First-principles data

Within r²SCAN, rhombohedral trimanganese diphosphide (R32, rhombohedral) is found to have an energy gain of noncollinear order over the lowest collinear state of 3.4 meV per magnetic atom, an energy lowering due to spin noncollinearity with the structure frozen of 7.6 meV per magnetic atom, a stabilisation energy of non-coplanar magnetic order with respect to the lowest-energy planar or collinear order of 0.0 meV per magnetic atom, a stabilization energy of the most stable spin configuration found, collinear or not, relative to the trial's own configuration of 7.5 meV per magnetic atom, a spin-spin angle θ_ij of the nearest noncollinear pair of 120 deg and a net magnetization per magnetic atom after relaxation of the spin directions of 0.00 μB. Within LDA, Er4Mn3Ni13B4 (Amm2) is found to have an energy gain of noncollinear order over the lowest collinear state of 18.3 meV per magnetic atom, an energy lowering due to spin noncollinearity with the structure frozen of 17.6 meV per magnetic atom, a stabilisation energy of non-coplanar magnetic order with respect to the lowest-energy planar or collinear order of 0.0 meV per magnetic atom, a stabilization energy of the most stable spin configuration found, collinear or not, relative to the trial's own configuration of 36.9 meV per magnetic atom, a spin-spin angle θ_ij of the nearest noncollinear pair of 120 deg and a stabilisation of the most favourable collinear or non-collinear magnetic structure with respect to FM of 160 meV per magnetic atom. orthorhombic MnFe₆In₃GaTiO₁₈ (Pnn2, orthorhombic) was studied in r²SCAN+U, where its energy gain of noncollinear order over the lowest collinear state equals 10.2 meV per magnetic atom, its energy lowering due to spin noncollinearity with the structure frozen equals 8.2 meV per magnetic atom, its stabilisation energy of non-coplanar magnetic order with respect to the lowest-energy planar or collinear order equals 0.0 meV per magnetic atom, its stabilization energy of the most stable spin configuration found, collinear or not, relative to the trial's own configuration equals 10.2 meV per magnetic atom, its spin-spin angle θ_ij of the nearest noncollinear pair equals 119 deg and its net magnetization per magnetic atom after relaxation of the spin directions equals 0.51 μB.